Calculated properties

amorphous indium zinc oxide with an atomic In:Zn ratio of 1:3, O atom (bonded to 1 In and 2 Zn; 2.76 Å from the defect) at interstitial H (charge +1; as a hydroxyl; nearest metals Zn at 2.3 Å, Zn at 2.5 Å, In at 2.8 Å, In at 2.8 Å and In at 3.0 Å) | r2SCAN (remark: such values missed their lab check; a learned potential made the glass; includes a lasting rearrangement of the glass) | ¹⁷O NMR quadrupolar coupling parameter C_Q: 4.33 MHz | EFG asymmetry parameter η: 0.57
amorphous indium gallium oxide with an atomic In:Ga ratio of 2:1, O atom (bonded to 2 In and 2 Ga at 1.88 to 2.46 Å), undefected host, quenched structure no. 7 | LAK on r²SCAN geometries (remark: such values missed their lab check; a learned potential made the glass) | ¹⁷O NMR quadrupolar coupling parameter C_Q: 3.40 MHz
amorphous gallium zinc oxide with an atomic Ga:Zn ratio of 1:2, O atom (bonded to 1 Ga and 2 Zn at 1.83 to 1.96 Å), undefected host, quenched structure no. 4 | LAK on r²SCAN geometries (remark: such values missed their lab check; a learned potential made the glass) | ¹⁷O NMR quadrupolar coupling parameter C_Q: 4.20 MHz
amorphous indium gallium oxide with an atomic In:Ga ratio of 1:2, O atom (bonded to 1 In and 2 Ga at 1.83 to 2.09 Å) (the 3rd highest in coupling of 3 such), undefected host, quenched structure no. 6 | r²SCAN with semicore states (remark: such values missed their lab check; a learned potential made the glass) | ¹⁷O NMR quadrupolar coupling parameter C_Q: 5.23 MHz